Calculated properties

[RPBE] Mg at the Σ5 (310)[001] symmetric tilt grain boundary in fcc Ir, one solute atom per 0.94 nm² (remark: the same calculation in r2SCAN missed its lab check): min E_seg vs. substitutional solute in bulk Ir (E_seg < 0: segregation favored) = -0.67 eV
[r²SCAN on HSE06 geometries] zinc-blende gallium(III) phosphide [F-43m], Si_{Ga}–Vac_{P} complex, charge -1, spin 1/2, about C1 symmetry, nucleus: Ga with 4 P at 2.35 to 2.37 Å, 4.0 Å from the atom with the most spin (remark: a lower, rearranged state exists; the isotropic part lacks core polarization; in a test radical the isotropic part was over 25% off the all-electron value): Fermi contact term for ⁶⁹Ga = 101 MHz, axial hyperfine coupling constant b of ⁶⁹Ga (with A∥ = a + 2b) = 6.39 MHz
[HSE06 hybrid DFT] HfO2 [Pca21], Sr on Hf's site next to a vacancy of O, charge +1, spin 1/2, on the O site with 3 Hf at a mean 2.10 Å, about C1 symmetry, nucleus: Hf with 7 O at 2.07 to 2.23 Å, 2.07 Å from the atom with the most spin (remark: this charge is never the stable one; the electron may be partly the host's own; the isotropic part lacks core polarization): ¹⁷⁷Hf A-tensor eigenvalue of smallest magnitude = -11.5 MHz, ¹⁷⁷Hf HFC principal value Aii (second largest in magnitude) = -12.6 MHz, ¹⁷⁷Hf A-tensor eigenvalue of largest magnitude = -14.1 MHz
[HSE06 hybrid DFT] Zn4SeS3 [P-43m], Ru_{i} center, ordered alloy, chemical potentials referenced to the elemental phases (remark: a lower state may be missing; a hybrid suits this metal reservoir poorly; not checked against measurements): ΔHf (EF = E_VBM + Eg/2) = 2.98 eV, ground-state defect charge for EF − EV = Eg/2 = 1 e, energy of formation for net charge +2 with the electron chemical potential at the VBM = 0.20 eV, energy of formation for net charge +1 with the electron chemical potential at the VBM = 1.46 eV, energy of formation for net charge 0 with the electron chemical potential at the VBM = 3.57 eV
[PBEsol on HSE06 geometries] wurtzite gallium(III) nitride [P6_3mc], Fe_{Ga}–Sc_{Ga} complex, charge 0, spin 5/2, about C1 symmetry, nucleus: Sc with 4 N at 2.05 to 2.07 Å, part of the defect, 3.21 Å from the atom with the most spin (remark: transition-metal guests' couplings missed their lab check): scandium-45 isotropic hyperfine constant = 5.45 MHz, (A∥ − a_iso)/2 for the ⁴⁵Sc nucleus = -0.69 MHz
[CCSD(T)//ωB97X-D3(BJ)] the gas-phase dissociative electron attachment e⁻ + NbCl4(NHMe) → NbCl3(NHMe) + Cl⁻ (remark: not checked against measurements; some of this molecule's thresholds have a large triples correction): Eth (thermochemical, 0 K) = -0.45 eV
[rev-vdW-DF2] inward diffusion of S at the Al-terminated γ-TiAl(110) surface, indices of the four-atom cell, 1.5 S atoms/nm², from its most stable site up to 2.15 Å deep to that 2.15 to 5 Å deep (remark: not checked against measurements; metastable, as a structure with a displaced host atom lies lower): overall energy barrier without zero-point correction = 2.32 eV, ZPE-corrected barrier minus uncorrected barrier = -0.02 eV, frequency prefactor evaluated at 300 °C = 8.2e+12 s⁻¹
[PBEsol ΔSCF on r²SCAN+rVV10 geometries] hydroxylated β-Ga2O3(010), with 5.8 terminal OH and 5.8 bridging OH per nm², surface O atom (bonded to H and Ga, and to Ga of the adsorbate; donating an H bond to O; 0.5 Å below the adsorbate-free surface's top heavy atom; one of 2 alike) beside the adsorbed product of the step O-H* + O-GaEt2* → (O)2GaEt* + C2H6 (earlier: GaEt3 binds at O-H and loses Et as C2H6), coverage 0.73 per nm² (remark: its lab check passed, but had no case like this; the product may have lower forms): O 1s core ionization energy (relative to the vacuum level of the surface with no adsorbate, calibrated using one experimental peak) = 536.31 eV, O 1s chemical shift referenced to the substrate's own O 1s line = 0.54 eV
[PBEsol on HSE06 geometries] alpha-quartz germanium oxide [P3_121], Y_{Ge}–Vac_{O} complex, charge 0, spin 1/2, about C1 symmetry, nucleus: O with 2 Ge at 1.79 to 1.82 Å and 1 Y at 2.62 Å, part of the defect, 1.82 Å from the atom with the most spin (remark: this charge is never the stable one): a_iso(¹⁷O) = -53.8 MHz, electron–nuclear dipolar coupling constant T for ¹⁷O (A∥ = A_iso + 2T) = -20.0 MHz, ¹⁷O NQCC = 6.68 MHz, net unpaired spin inside the atomic Voronoi polyhedron = 0.127 electrons
[transition-state theory on r²SCAN+rVV10] clean (110) facet of GaAs, etch step NF3(g) → F (on 1 Ga) + NF2 (on 1 As) (NF3 breaking its N-F bond), A_cell = 1.35 nm² (remark: not checked against measurements): decadic logarithm of the barrier-crossing frequency per vacant site in s⁻¹ from the gas at 1 Torr and 25 °C = 3.7, decadic logarithm of the barrier-crossing frequency per vacant site in s⁻¹ from the gas at 1 Torr and 250 °C = 3.1, decadic logarithm of the barrier-crossing frequency per vacant site in s⁻¹ from the gas at 1 Torr and 600 °C = 3.0, log10(k/s⁻¹) for barrier crossing from the adsorbed state at 25 °C = 11.0, log10(k/s⁻¹) for barrier crossing from the adsorbed state at 250 °C = 11.7
[ωB97M-V//ωB97X-D3(BJ)] Cl + B(CH3)3 → HCl + B(CH2)(CH3)2 (abstraction, gas phase): transmission coefficient κ (Eckart tunneling, highest TS, 100 °C) = 1, transmission coefficient κ (Eckart tunneling, highest TS, 200 °C) = 1, transmission coefficient κ (Eckart tunneling, highest TS, 300 °C) = 1, transmission coefficient κ (Eckart tunneling, highest TS, 400 °C) = 1
[DFT (PBEsol)] perovskite-phase PbTiO3, Cm-symmetry film with 0% equibiaxial strain in the (111) plane (remark: not checked against measurements): energy of the strained cell relative to the stress-free cell = 35.4 meV per formula unit, mean in-plane stress σ∥ (tension positive) = 2.7 GPa
[r2SCAN meta-GGA] amorphous In-Ga-Zn oxide (In:Ga:Zn = 4:2:3), Zn atom (bonded to 4 O; to 5 O without the defect; 2.10 Å from the defect) at an O vacancy (charge 0; the missing O was bonded to 1 In, 1 Ga and 2 Zn; nearest metals Ga at 1.5 Å, Zn at 1.7 Å, Zn at 2.1 Å, In at 2.4 Å and Zn at 3.4 Å) (remark: not checked against measurements; a learned potential made the glass; with the core hole its sign may differ): initial-state chemical shift of the Zn 1s binding energy from its mean in the defect-free film = 0.29 eV, initial-state contribution to the Zn 1s binding energy shift, referenced to the same atom with no defect present = 0.43 eV
[r²SCAN on r²SCAN+rVV10 geometries] 2H-WS2 (P63/mmc) with I on 6.25% of the S sites (2.3×10²¹ cm⁻³), bulk layered crystal, periodic array of neutral dopants, at the undoped r2SCAN+rVV10 lattice (remark: not checked against measurements): shift of the Fermi level relative to the conduction band edge due to spin-orbit coupling (rigid-band undoped host, same electron count) = -0.013 eV
[ωB97M-V/SMD//B3LYP-D4] water attack on cluster-modeled SiO2 (SiF3-OSi(OH)3) with Si-O bond rupture in aqueous solution, 1 extra explicit H2O, pure water, associative mechanism (remark: this method missed its lab check): electronic energy of the fourth transition structure (breaking of the Si–O bond) measured from the reactants at infinite separation = -15.0 kJ mol⁻¹, product complex (PC) electronic energy relative to infinitely separated reactants = -24.4 kJ mol⁻¹
[RPBE on r²SCAN geometries] MoN [Pnma], Be on Mo's site (remark: not checked against measurements; the perfect host can distort, which makes this less sure): dissolution energy of Be with elemental bulk Be and Mo as reference states = 0.24 eV
[PBEsol ΔSCF on r²SCAN+rVV10 geometries] α-cristobalite SiO2(101) with 4.9 NH2 per nm², C atom (in C4H10AlO; bonded to 3 H and C; one of 2 alike) of the adsorbed product of the step N-H* + AlMe2(OiPr) → N-AlMe(OiPr)* + CH4, coverage 0.61 per nm² (remark: not checked against measurements; one of several forms of this termination; the surface is metastable, as it has a lower form; the product may have lower forms): shift in carbon 1s binding energy from that of carbon bonded to 3 H and one C in gaseous dimethylaluminium isopropoxide = -1.68 eV
[r²SCAN+rVV10] Hf0.5Zr0.5O2 (polar orthorhombic Pca2₁) doped with La on 12.5% of the cation sublattice and charge-balanced by vacancies on 3.12% of O sites, on a (001) polar-phase template at 0% epitaxial strain, in its own energetically favored orientation, one Hf14Zr14La4O62 quasirandom configuration: effective coordination of La atoms = 7.1, average length of bonds to La = 2.427 angstrom, effective coordination of Hf atoms = 6.6, average length of bonds to Hf = 2.131 angstrom, effective coordination of Zr atoms = 6.3, average length of bonds to Zr = 2.132 angstrom
[r2SCAN meta-GGA] Mn segregating to the (21-31) twin boundary of hexagonal close-packed Ru, most open Ru substitutional site, solute coverage 1/0.93 nm⁻² (remark: this method missed its lab check): solute binding energy relative to a substitutional site in bulk Ru, negative if bound = -0.29 eV
[PBEsol ΔSCF on r²SCAN geometries] amorphous HfO2 between Ti3AlC(001) electrodes, O atom (bonded to 4 Hf at 2.03 to 2.81 Å; 3.4 Å from the defect's centre; 4.5 Å into the amorphous HfO2 from the electrode's outer plane) at N on O's site (1.6 Å into the amorphous HfO2 from the electrode's outer plane) in a stack (remark: atoms' shifts narrowly missed their lab check; one small model of the interface; the stack's own moments are left out; the oxide's binding energies are probably too high): O 1s core-electron binding energy (CEBE) from the Fermi level, with one-line calibration to experiment = 531.01 eV
[rev-vdW-DF2//r²SCAN+rVV10] clean MgO(100) slab, ligand transfer O* + BBr3 → O-BBr2* + Br*, which hands Br to a top Mg atom (originally bonded to 5 O), 1.41 nm² slab cell (remark: not checked against measurements): binding energy of the reactant on the surface before reaction (negative if bound) = -2.07 eV
[harmonic transition-state theory on r²SCAN+rVV10//rev-vdW-DF2] loss of one H atom from adsorbed CH3CHCHC(CH3)O to the Al/Ru-terminated RuAl(110) surface, leaving CH3CCHC(CH3)O* and H* (remark: the same calculation in rev-vdW-DF2 missed its lab check on barriers; the slab's lower magnetic state isn't used): log10(kf/s⁻¹) at 200 °C = 10.0, log10(kf/s⁻¹) at 300 °C = 10.6, log10(kf/s⁻¹) at 400 °C = 11.0, log10(k_rev/s⁻¹) at 300 °C, per site at unit coverages = 7.3, log10 of the fraction of gas-phase collisions with the surface that lead to reaction at 300 °C = 0.0
[r²SCAN+rVV10] SiBCN glass (H atomic fraction 8%, model stoichiometry Si28B24N54C8H10), reaction B-C + HBr → B-Br + H-C of one molecule with one B-C bond, at one 1.61 Å bond picked for a low transition state and for a low product, with the attacked B bonded to 2 N and 1 C, and the leaving C to 4 B at angles of 109°, 111° and 118° to the bond (remark: this method missed its lab check on reaction energies; the glass is a bond-switching model; this glass's gap and easiest reactions may be those of defects): change in Gibbs free energy on reaction at 1 bar per gaseous species and 25 °C = -0.78 eV, change in Gibbs free energy on reaction at 1 bar per gaseous species and 400 °C = -0.17 eV, change in Gibbs free energy on reaction at 1 bar per gaseous species and 900 °C = 0.63 eV
[HSE06 + transition-state theory with r²SCAN prefactors] an O vacancy in amorphous In-Ga-Zn oxide (In:Ga:Zn = 5:1:6), mean over sites (remark: a learned potential made the glass; not checked against measurements; leaves out hops that are too fast for the theory, which lowers the mean): log10 of the vacancy jump rate in Hz at 250 °C, lowest-barrier jump, charge state +2 = 7.8, log10 of the vacancy jump rate in Hz at 400 °C, lowest-barrier jump, charge state +2 = 8.9